First-principles data

1. InGa2As2P (space group P3m1, No. 156): GFN1-xTB (tight binding) atomic volume 24.1 Å3/atom
2. Mg2GeSiO6 (space group R3, No. 146), (0001) biaxial strain, ε = -3.6%: DFT-PBEsol a-axis length 4.685 Å, cell parameter along the c axis 13.90 Å, ρ 4.623 g cm⁻³, mean NN distance 1.822 Å, minimum distance from Si to its nearest neighbors 1.747 Å, maximum first-shell bond length around silicon 1.820 Å
3. Co2Pt3Si10 (space group I4/mmm, No. 139), 6 GPa: DFT-r2SCAN volume change -3.064 %
4. Al2PAs (space group R3m, No. 160): DFT-PBEsol a-axis length 3.940 Å, cell parameter along the c axis 19.31 Å, ρ 3.068 g cm⁻³, mean NN distance 2.391 Å, minimum distance from Al to its nearest neighbors 2.369 Å, maximum first-shell bond length around aluminum 2.456 Å